| Crystal | System | Theory | Result |
|---|---|---|---|
| isolated neutral P–Ge atom pair | lowest electronic state found, unrestricted calculation | scalar-relativistic r2SCAN | expectation value of S² at a separation of 1.8 Å 0.76; expectation value of S² at a separation of 2 Å 0.76 |
| an isolated pair of neutral Cu and In atoms | lowest electronic state found, spin-unrestricted | scalar-relativistic r2SCAN | expectation value of S² at a separation of 1.3 Å 2.01; expectation value of S² at a separation of 1.4 Å 2.01; expectation value of S² at a separation of 1.5 Å 2.01; expectation value of S² at a separation of 1.6 Å 0.00; expectation value of S² at a separation of 1.8 Å 0.00; expectation value of S² at a separation of 2 Å 0.00 |
| isolated neutral Sb–Xe atom pair | lowest electronic state found, unrestricted calculation | scalar-relativistic r2SCAN | expectation value of S² at a separation of 1.4 Å 0.76; expectation value of S² at a separation of 1.5 Å 0.76; expectation value of S² at a separation of 1.6 Å 0.76; expectation value of S² at a separation of 1.8 Å 0.76; expectation value of S² at a separation of 2 Å 0.76; expectation value of S² at a separation of 2.2 Å 0.76 |
| isolated neutral Ru–Ag atom pair | lowest electronic state found, unrestricted calculation | scalar-relativistic r2SCAN | expectation value of S² at a separation of 0.35 Å 8.76; expectation value of S² at a separation of 0.4 Å 3.77; expectation value of S² at a separation of 0.45 Å 3.78; expectation value of S² at a separation of 0.5 Å 2.38; expectation value of S² at a separation of 0.6 Å 1.02; expectation value of S² at a separation of 0.7 Å 3.76 |
| an isolated pair of neutral Sb and La atoms | lowest electronic state found, spin-unrestricted | scalar-relativistic r2SCAN | expectation value of S² at a separation of 0.35 Å 2.01; expectation value of S² at a separation of 0.4 Å 2.01; expectation value of S² at a separation of 0.45 Å 2.01; expectation value of S² at a separation of 0.5 Å 2.01; expectation value of S² at a separation of 0.6 Å 2.00; expectation value of S² at a separation of 0.7 Å 0.00 |
| isolated neutral Mn–Ga atom pair | lowest electronic state found, unrestricted calculation | scalar-relativistic r2SCAN | expectation value of S² at a separation of 1.2 Å 2.08; expectation value of S² at a separation of 1.3 Å 6.19; expectation value of S² at a separation of 1.4 Å 6.21; expectation value of S² at a separation of 1.5 Å 6.26; expectation value of S² at a separation of 1.6 Å 6.35; expectation value of S² at a separation of 1.8 Å 6.59 |
| isolated neutral Ge–Pt atom pair | lowest electronic state found, unrestricted calculation | scalar-relativistic r2SCAN | expectation value of S² at a separation of 1.4 Å 0.00; expectation value of S² at a separation of 1.5 Å 0.00; expectation value of S² at a separation of 1.6 Å 0.00; expectation value of S² at a separation of 1.8 Å 0.00; expectation value of S² at a separation of 2 Å 0.00 |
| isolated neutral O–S atom pair | lowest electronic state found, unrestricted calculation | scalar-relativistic r2SCAN | expectation value of S² at a separation of 0.8 Å 2.01; expectation value of S² at a separation of 0.9 Å 2.00; expectation value of S² at a separation of 1 Å 2.01; expectation value of S² at a separation of 1.1 Å 2.01; expectation value of S² at a separation of 1.2 Å 2.01; expectation value of S² at a separation of 1.3 Å 2.01 |
| isolated neutral Br–Y atom pair | lowest electronic state found, unrestricted calculation | scalar-relativistic r2SCAN | expectation value of S² at a separation of 0.7 Å 0.00; expectation value of S² at a separation of 0.8 Å 0.00; expectation value of S² at a separation of 0.9 Å 0.00; expectation value of S² at a separation of 1 Å 2.00; expectation value of S² at a separation of 1.1 Å 2.00; expectation value of S² at a separation of 1.2 Å 6.01 |
| isolated neutral Lu–Os atom pair | lowest electronic state found, unrestricted calculation | scalar-relativistic r2SCAN | expectation value of S² at a separation of 1.6 Å 0.76; expectation value of S² at a separation of 1.8 Å 0.76; expectation value of S² at a separation of 2 Å 0.79 |
| isolated neutral Be–Ba atom pair | lowest electronic state found, unrestricted calculation | scalar-relativistic r2SCAN | expectation value of S² at a separation of 2.6 Å 2.08 |
| isolated neutral S–Hg atom pair | lowest electronic state found, unrestricted calculation | scalar-relativistic r2SCAN | expectation value of S² at a separation of 1.3 Å 0.00; expectation value of S² at a separation of 1.4 Å 0.00; expectation value of S² at a separation of 1.5 Å 0.00; expectation value of S² at a separation of 1.6 Å 0.00; expectation value of S² at a separation of 1.8 Å 0.00; expectation value of S² at a separation of 2 Å 0.00 |
| isolated neutral N–P atom pair | lowest electronic state found, unrestricted calculation | scalar-relativistic r2SCAN | expectation value of S² at a separation of 0.1 Å 6.00; expectation value of S² at a separation of 0.125 Å 2.00; expectation value of S² at a separation of 0.15 Å 2.00; expectation value of S² at a separation of 0.2 Å 2.01; expectation value of S² at a separation of 0.25 Å 2.01; expectation value of S² at a separation of 0.3 Å 2.01 |
| an isolated pair of neutral Na and Cd atoms | lowest electronic state found, spin-unrestricted | scalar-relativistic r2SCAN | expectation value of S² at a separation of 0.5 Å 0.76; expectation value of S² at a separation of 0.6 Å 0.77; expectation value of S² at a separation of 0.7 Å 0.77; expectation value of S² at a separation of 0.8 Å 3.75; expectation value of S² at a separation of 0.9 Å 3.76; expectation value of S² at a separation of 1 Å 3.75 |
| an isolated pair of neutral P and Os atoms | lowest electronic state found, spin-unrestricted | scalar-relativistic r2SCAN | expectation value of S² at a separation of 0.6 Å 3.76; expectation value of S² at a separation of 0.7 Å 3.76; expectation value of S² at a separation of 0.8 Å 3.76; expectation value of S² at a separation of 0.9 Å 0.76; expectation value of S² at a separation of 1 Å 0.77; expectation value of S² at a separation of 1.1 Å 0.75 |
| an isolated pair of neutral Ga and Tc atoms | lowest electronic state found, spin-unrestricted | scalar-relativistic r2SCAN | expectation value of S² at a separation of 0.3 Å 2.01; expectation value of S² at a separation of 0.35 Å 0.00; expectation value of S² at a separation of 0.4 Å 2.01; expectation value of S² at a separation of 0.45 Å 2.01; expectation value of S² at a separation of 0.5 Å 0.00; expectation value of S² at a separation of 0.6 Å 0.00 |